orthorhombic HfMgB4 (space group Immm, orthorhombic) by DFT-PBE => density 6.914 g/cm³, mean distance to the nearest neighbour 2.027 Å, lattice constant a 3.119 Å, lattice constant b 5.371 Å, lattice constant c 7.055 Å, mean distance from Mg to its 12 nearest neighbours 2.522 Å
AlInO3 (space group R3c) by DFT (LDA) => density 6.332 g/cm³, mean distance to the nearest neighbour 1.920 Å, lattice constant a 5.110 Å, lattice constant c 13.21 Å, mean distance from In to its 6 nearest neighbours 2.178 Å, mean distance from Al to its 6 nearest neighbours 1.922 Å
orthorhombic NaTh (space group Cmmm, orthorhombic) by DFT-r2SCAN => density 6.310 g/cm³, mean distance to the nearest neighbour 3.370 Å, mean distance from Th to its 12 nearest neighbours 3.698 Å, mean distance from Na to its 12 nearest neighbours 3.698 Å
triclinic ordered Sn0.25Ge0.25Si0.5O2 (space group P1, triclinic) by DFT-r2SCAN => density 3.114 g/cm³, mean distance to the nearest neighbour 1.685 Å, lattice constant a 5.125 Å, lattice constant b 5.205 Å, lattice constant c 9.077 Å, mean distance from Ge to its 4 nearest neighbours 1.747 Å